formula, space group, system, method, hole deformation potential Ξ_h [eV]
ordered Mg0.5Hg0.5O, R-3m, "temperature: 300, bands: hse06, carriers: holes, doping: 19", "strained cells' levels (r2SCAN, without spin-orbit coupling)", 1.1